{"compound": "TlRhCl6", "space_group": "C2, No. 5", "method": "r²SCAN+rVV10", "formation energy per atom [eV per atom]": -0.96}
{"compound": "Sc6PdGa3", "space_group": "P21/m", "method": "r2SCAN meta-GGA", "formation energy per atom [eV per atom]": -0.57}
{"compound": "CrFeP", "space_group": "P-62m, No. 189", "method": "r2SCAN meta-GGA", "formation energy per atom [eV per atom]": -0.46}
{"compound": "ordered SrGa1.5Al2.5", "space_group": "P-4m2, No. 115", "method": "r2SCAN meta-GGA", "formation energy per atom [eV per atom]": -0.36}
{"compound": "MnCr2GeTe6", "space_group": "R3, No. 146", "method": "r²SCAN+rVV10", "formation energy per atom [eV per atom]": -0.29}
{"compound": "PaPd6Cu", "space_group": "P4/mmm", "method": "r2SCAN meta-GGA", "formation energy per atom [eV per atom]": -0.55}
{"compound": "ordered Rb3As0.5P0.5", "space_group": "P-6m2, No. 187", "method": "r²SCAN+rVV10", "formation energy per atom [eV per atom]": -0.36}
{"compound": "Cs3AuO2", "space_group": "P21/c, No. 14", "method": "r²SCAN+rVV10", "formation energy per atom [eV per atom]": -1.18}
{"compound": "Sr2MgAu2", "space_group": "P4/mbm", "method": "r2SCAN meta-GGA", "formation energy per atom [eV per atom]": -0.66}
{"compound": "TaCrGe", "space_group": "Pnma", "method": "r2SCAN meta-GGA", "formation energy per atom [eV per atom]": -0.24}
{"compound": "Mn2NiZn9", "space_group": "P-1, No. 2", "method": "r2SCAN meta-GGA", "formation energy per atom [eV per atom]": -0.07}
{"compound": "C11H12F2N4O3", "space_group": "P21, No. 4", "method": "r²SCAN+rVV10", "formation energy per atom [eV per atom]": -0.35}
{"compound": "Sr3PdGa3Ge2", "space_group": "P-62m, No. 189", "method": "r2SCAN meta-GGA", "formation energy per atom [eV per atom]": -0.58}
{"compound": "Mg5Au3Zn", "space_group": "P63/mcm, No. 193", "method": "r2SCAN meta-GGA", "formation energy per atom [eV per atom]": -0.46}
{"compound": "Ag5BiSe6", "space_group": "C2/m, No. 12", "method": "r2SCAN meta-GGA", "formation energy per atom [eV per atom]": -0.14}
{"compound": "Ca3Ga4Al4", "space_group": "Immm", "method": "r2SCAN meta-GGA", "formation energy per atom [eV per atom]": -0.39}